First-principles data

Zr6FeIn2 (P-62m) by r2SCAN => density 7.08 g/cm³, energy above competing phases 53 meV/atom, cohesive energy 5.08 eV/atom, states at Fermi level 0.78 per eV per atom
LiHCl2 (P-421m) by r2SCAN+rVV10 => density 1.84 g/cm³, energy above competing phases 45 meV/atom, cohesive energy 2.97 eV/atom
CrMoO₆Sr₂ (C2/m) by r2SCAN+U => density 5.77 g/cm³, energy above competing phases -8 meV/atom
Ba₅Si₃ (I4/mcm) by PBE => density 4.28 g/cm³, energy above competing phases 13 meV/atom, cohesive energy 3.24 eV/atom, states at Fermi level 0.47 per eV per atom
TlCuMnTe2 (Cc) by r2SCAN => density 6.85 g/cm³, energy above competing phases 21 meV/atom, cohesive energy 3.10 eV/atom
zirconium silicon selenide (P4/nmm) by r2SCAN => density 5.80 g/cm³, energy above competing phases -87 meV/atom, cohesive energy 5.50 eV/atom, states at Fermi level 0.08 per eV per atom [lab value: density = 5.98 g/cm³ (tetragonal, X-ray density)]
Li₄O₄Pd (C2/m), nonmagnetic calculation by r2SCAN => density 3.58 g/cm³, cohesive energy 4.04 eV/atom
FeNaO₈Se₂ (C2/m) by r2SCAN => density 3.78 g/cm³, energy above competing phases -25 meV/atom, cohesive energy 3.90 eV/atom
CuPSr (P6₃/mmc) by r2SCAN => density 4.87 g/cm³, energy above competing phases -124 meV/atom, cohesive energy 3.98 eV/atom, states at Fermi level 0.05 per eV per atom
MgMn₃O₄ (P4̄m2) by PBE => density 4.18 g/cm³, energy above competing phases 43 meV/atom, cohesive energy 4.90 eV/atom
EuRu₂ (Fd3̄m) by r2SCAN => density 10.66 g/cm³, energy above competing phases -1 meV/atom, cohesive energy 4.93 eV/atom, states at Fermi level 0.89 per eV per atom
niobium monosulfide (P6̄m2) by PBE => density 6.62 g/cm³, energy above competing phases 75 meV/atom, cohesive energy 5.96 eV/atom, states at Fermi level 0.66 per eV per atom
HfLaO₆Sb (P312) by r2SCAN => density 6.84 g/cm³, cohesive energy 6.27 eV/atom
L21 InPd₂Zr by r2SCAN => density 9.76 g/cm³, energy above competing phases -37 meV/atom, cohesive energy 4.82 eV/atom, states at Fermi level 0.65 per eV per atom
B₂MgSe₄ (I4̄) by r2SCAN+rVV10 => density 4.42 g/cm³, energy above competing phases 59 meV/atom, cohesive energy 4.11 eV/atom
lithium bismuthide (R3m) by PBE => density 4.62 g/cm³, energy above competing phases 20 meV/atom, cohesive energy 2.36 eV/atom [lab value: Li3Bi (cubic, Fm-3m): density = 5.03 g/cm³ (X-ray)]
CuHfLi₂O₄ (C2/m) by r2SCAN => density 6.46 g/cm³, cohesive energy 5.50 eV/atom
(C₂H₆O)(Cl₂) (C2/c) by r2SCAN+D4 => density 1.42 g/cm³, energy above competing phases 306 meV/atom
cubic Laves phase PrPt₂ by PBE => density 14.65 g/cm³, states at Fermi level 0.29 per eV per atom
LuCuS2 (P3m1) by r2SCAN => density 6.48 g/cm³, energy above competing phases -19 meV/atom, cohesive energy 5.09 eV/atom
Be₂NiZr (P2₁/m), nonmagnetic calculation by r2SCAN => density 5.64 g/cm³, cohesive energy 4.78 eV/atom, states at Fermi level 0.61 per eV per atom
BiCsTe₂ (R3̄m) by r2SCAN+rVV10 => density 6.14 g/cm³, energy above competing phases -25 meV/atom, cohesive energy 2.83 eV/atom
CdI2-type manganese iodide by r2SCAN+rVV10 => density 5.12 g/cm³, energy above competing phases -313 meV/atom, cohesive energy 2.94 eV/atom [lab value: density = 5.01 g/cm³ (CdI2 type, from X-ray lattice parameters, X-ray diffraction), cohesive energy = 175 kcal/mol (CdI2 type)]
Sr3I2Cl4 (P-3m1) by r2SCAN+rVV10 => density 3.58 g/cm³, energy above competing phases 37 meV/atom, cohesive energy 4.14 eV/atom
BaO₂·2H₂O (Cmm2) by r2SCAN+rVV10 => density 3.86 g/cm³, energy above competing phases 99 meV/atom, cohesive energy 3.93 eV/atom
TaTe₄Tl₃ (I4̄3m) by PBE => density 7.13 g/cm³, energy above competing phases 0 meV/atom, cohesive energy 3.28 eV/atom
Ni₄ScY (F4̄3m) by r2SCAN => density 7.17 g/cm³, energy above competing phases 13 meV/atom, cohesive energy 4.88 eV/atom, states at Fermi level 0.50 per eV per atom
Li₄Sn (R3̄m) by r2SCAN => density 2.65 g/cm³, energy above competing phases 26 meV/atom, cohesive energy 2.28 eV/atom, states at Fermi level 0.19 per eV per atom
CFe₆NiZn (I4̄m2) by r2SCAN => density 7.71 g/cm³, energy above competing phases 158 meV/atom, cohesive energy 4.54 eV/atom, states at Fermi level 0.88 per eV per atom
Fe₄KS₅ (C2/m) by r2SCAN => density 2.90 g/cm³, energy above competing phases 0 meV/atom, cohesive energy 4.19 eV/atom
F₈Li₇Na (Fm3̄m) by HSE06 => density 2.67 g/cm³, energy above competing phases 33 meV/atom
bismuth(III) oxide (Pnma) by r2SCAN => density 9.33 g/cm³, energy above competing phases 49 meV/atom, cohesive energy 3.85 eV/atom [lab value: Bi2O3 (P21/c): cohesive energy = 1735.6 kJ/mol (298 K, standard enthalpy of atomisation); Bi2O3 (α (bismite), P21/c): density = 9.371 g/cm³ (298 K, X-ray density)]